DFT results

B4GeNTi4 (space group P63/mmc); r²SCAN; shear modulus 166 GPa; Young's modulus 397 GPa
B8Ta9 (space group I-4m2); r²SCAN; shear modulus 205 GPa; Young's modulus 498 GPa
Al4Pd3Pt (space group I4/mmm); r²SCAN; shear modulus 57 GPa; Young's modulus 154 GPa
CdMg2O8V2 (space group P21/c); r²SCAN; shear modulus 28 GPa; Young's modulus 76 GPa
LaPd2Cd3 (space group P6/mmm); GGA-PBEsol; shear modulus 29 GPa; Young's modulus 79 GPa
Be6SiO8 (space group I-42m); r²SCAN; shear modulus 137 GPa; Young's modulus 333 GPa
MgTe3Zn (space group Pnma); r2SCAN+rVV10; shear modulus 23 GPa; Young's modulus 58 GPa
AlBe16Li3Pd4 (space group I-42m); r²SCAN; shear modulus 113 GPa; Young's modulus 261 GPa
Cu9Sc5Se12 (space group Cm); r2SCAN+rVV10; shear modulus 34 GPa; Young's modulus 88 GPa
OsPtSb2Zr2 (space group P-4m2); GGA-PBEsol; shear modulus 69 GPa; Young's modulus 181 GPa
MgPo (space group P63/mmc); r2SCAN+rVV10; shear modulus 24 GPa; Young's modulus 62 GPa
BeScAlTiO6 (space group Pna21); r²SCAN; shear modulus 77 GPa; Young's modulus 201 GPa
SbSe3Sn (space group P21/m); r2SCAN+rVV10; shear modulus 9 GPa; Young's modulus 26 GPa
KNaO14Si4Ta2 (space group Pc); r²SCAN; shear modulus 60 GPa; Young's modulus 147 GPa
Cu2MgO4Ti (space group C2/m); r2SCAN+U; shear modulus 56 GPa; Young's modulus 149 GPa
InN4Ti5 (space group P63/mmc); r²SCAN; shear modulus 141 GPa; Young's modulus 347 GPa